crystal; symmetry; case; functional; remark; result; lab value
3R-NbSe₂; -; -; r²SCAN+D3(BJ); -; "lattice parameter a 3.458 Å; lattice parameter c 19.14 Å; volumetric mass density 6.302 g/cc; average nearest-neighbor distance ⟨dNN⟩ 2.597 Å"; "a = 3.45 Å (3R); NbSe2 (P63/mmc): density = 6.3 g/cm³"
ZnAgCu; I4mm; -; r²SCAN+SOC; -; "D(E) averaged from about 0.2 eV below to about 0.2 eV above EF 0.268 states/eV per atom; average vF 11.52 10⁵ m/s"; -
MgS; #136; -; HSE06+BSE; -; n(589 nm) with excitonic effects 2.197; MgS (B1, Fm-3m): refractive index = 2.271 (at 589 nm)
TiVGe; P4/nmm; +2.4% shear strain between [001] and [110]; optB88-vdW; -; D(E) averaged from about 0.2 eV below to about 0.2 eV above EF 0.571 states/eV per atom; -
NaBiHf2O6; Imm2; -; MS2; -; calculated smallest direct gap 3.457 eV; -
BeCd3SeTe3; P3m1; -; DFT (r2SCAN); -; formation energy -0.52 eV per atom; -
Ca₂PtNiGe₂; #115; -; MS-B86bl; -; D(E) averaged from about 0.2 eV below to about 0.2 eV above EF 0.693 states/eV per atom; -
WOBr₃; #12; +1% uniaxial deformation along [100]; rVV10; -; D(E) averaged from about 0.2 eV below to about 0.2 eV above EF 0.977 states/eV per atom; -
HfCuSi₂; #129; +2.4% biaxial strain parallel to (001); hybrid DFT (HSE06); -; volume 15.6 Å^3/atom; -
AlB₂N₃; #186; pressurized to 8 GPa; DFT (PBEsol); -; calculated band gap 3.53 eV; -
Co₂MnSb; #225; lattice parameters set to Co₂MnGa values; PBEsol+DMFT; -; "largest persistent d-electron local moment in the paramagnet 3.292 μ_B; max. d-shell μ_inst 3.479 μ_B"; -
K₂CuAuO₄; #38; lattice parameters set to Rb₂CuAuO₄ values; hybrid DFT (HSE06); without LO-TO splitting; maximum zone-center phonon frequency (no LO-TO splitting) 653 1/cm; -